Simulation summary

compound, case, theory, remark, distance from Mo to its nearest bonded F neighbour [Å], largest bonded Mo–F distance [Å], molybdenum–copper bond distance to the surface [Å], height above the topmost non-hydrogen atom of the adsorbate-free surface [Å]
bare Cu(111), "Mo atom (in F5Mo; bonded to 5 F, and to Cu of the surface) of the adsorbed product of the step MoF6 → MoF5* + F*, coverage 1.14 per nm²", r2SCAN+rVV10, may be in another magnetic state; the product may have lower forms, 1.85, 2.04, 2.55, 2.3